1. monoclinic TiZr2GeO8 [#12], neutral vacant O site (next to 1 Ge, 1 Ti and 1 Zr), supercell of 36 atoms: HSE06 mean radial shift ⟨Δr⟩ of the defect's first neighbours (negative if inward) 0.163 Å, maximum displacement of a host atom from its unrelaxed position 0.395 Å